Simulation summary

According to r²SCAN, the CsNaS(0 0 1) surface [P4/nmm] has an ionization potential of 2.61 eV.

At the r²SCAN level, the Zn₃Mo₂O₉(1 0 1) surface [P2₁/m] shows an ionization potential of 6.91 eV.

According to r2SCAN+rVV10, the Sb₂Si₃O₉(0001) surface [P6₃/m] has an ionization potential of 5.54 eV.

At the r²SCAN level, the orthorhombic beryllium silicon nitride(1 0 0) surface shows an ionization potential of 5.92 eV.

At the r²SCAN level, the (120) surface of Zn4BeS5 [I-4] shows an ionization potential of 6.41 eV.

According to r2SCAN+U+rVV10, the (110) surface of Ag2MoO4 [Fd-3m] has an ionization potential of 6.23 eV.

At the r²SCAN level, the dysprosium(III) oxide(0001) surface [P3̄m1] (remark: 4f levels left out) shows an ionization potential of 6.60 eV.

At the r²SCAN level, the SbAsSe₃(0 1 0) surface [P2₁/c] shows an ionization potential of 5.60 eV.

At the r²SCAN level, the ZnBeS₂(112̄0) surface [R3m] shows an ionization potential of 6.35 eV.

According to r²SCAN, the PtGeS(0 1 0) surface [Pca2₁] has an ionization potential of 5.85 eV.

According to r²SCAN, the Pb₂La₂O₇(1 1 0) surface [Fd3̄m] has an ionization potential of 5.73 eV.

At the r²SCAN level, the sulvanite-type copper tantalum selenide(1 0 0) surface [P4̄3m] shows an ionization potential of 4.68 eV.

At the r²SCAN level, the SrHf₄N₆(1 3 0) surface [Cmcm] shows an ionization potential of 3.60 eV.

According to r2SCAN+rVV10, the Na₅BaI₇(1 3 0) surface [Cmcm] has an ionization potential of 5.94 eV.

According to r²SCAN, the Li₂GeN₂(1 0 0) surface [P2₁/c] has an ionization potential of 4.16 eV.

According to r²SCAN, the CaMgGe(1 0 0) surface [Pnma] has an ionization potential of 2.10 eV.